Simulation summary

With HSE06 hybrid DFT, we obtain for orthorhombic Mo2 Ni1 Rh1 (space group Pmmm, no. 47) a density of states within about 0.4 eV of the Fermi energy of 0.540 states/eV per atom.

Calculations on selenium replacing sulfur in cubic Bi2 Rh3 S2 (space group I2₁3, no. 199) (1 in 8) with MS-PBEl (remark: doubtful: it includes the strain energy of another functional's geometry) yield an energy of substitution of 0.05 eV.

Calculations on tetragonal Ga1 Ni1 Zr4 (space group P4/mcc, no. 124) with r2SCAN meta-GGA yield a lattice parameter a of 6.624 Å, a unit cell dimension c of 5.312 Å, a theoretical density of 7.029 g/cc, a mean nearest-neighbour (NN) spacing of 2.728 Å and a minimum atomic pair distance r_min of 2.656 Å.

With GGA-PBEsol, we obtain for tetragonal Ba2 In1 O4 (space group I4/mmm, no. 139) a C33 of 163.7 GPa, a C44 of 38.79 GPa, a ν_VRH of 0.299, a speed of sound (longitudinal, polycrystalline) of 4.827 km/s, an isotropic aggregate VS of 2.586 km/s and a θD from elastic constants of 336.9 K.

Calculations on BaHOI (space group Pnma) with HSE06 hybrid DFT yield a computed max. energy gap near EF of 5.164 eV and a computed ε(lowest unoccupied) − ε(highest occupied) of 5.164 eV.

With GGA-PBEsol, we obtain for Te substituting for Zn in ZnSiO3 (space group Ibam) (1 in 8) (remark: doubtful) a computed max. energy gap near EF of 2.046 eV.

With GGA-PBEsol, we obtain for the (110) surface of La6CN2 (space group P-1) (9.3 Å film) (remark: doubtful: the cells may differ in a second way, such as a distortion that only some of them made, so their differences needn't come from the stated change) an E_surf of 0.82 J m-2.

Calculations on a (010)-oriented surface of monoclinic Ga1 P1 Rb1 (space group C2/m, no. 12) (5.9 Å film) with HSE06 hybrid DFT yield an ionization potential of 2.77 eV.

With PET-OMAD-S (machine-learned potential), we obtain for a (010)-oriented surface of monoclinic Cd1 Cu2 Ge1 S3 Se1 (space group Cm, no. 8) (3.9 Å film) an E_surf of 0.54 J m-2.

Calculations on a (100) thin film of Ca1 Mn2 N1 P1 (about 7 Å thick (on the ordered crystal's own axes), with Fe for the outermost Mn) with HSE12s yield a maximum atom-resolved spin moment of 3.204 Bohr magnetons.

Calculations on the neutral tellurium vacancy (site 2 of 2) in a sheet of Mo2 S1 Se1 Te2 (36-atom cell) with r2SCAN meta-GGA yield a computed max. energy gap near EF of 0.953 eV and a computed ε(lowest unoccupied) − ε(highest occupied) of 0.953 eV.

Calculations on arsenic replacing phosphorus (site 1 of 8) in rhombohedral Al3 B2 Ga3 P8 (space group R3m, no. 160) (1 in 24) with DFT-LDA (remark: doubtful: it includes the strain energy of another functional's geometry) yield an energy of substitution of 0.18 eV.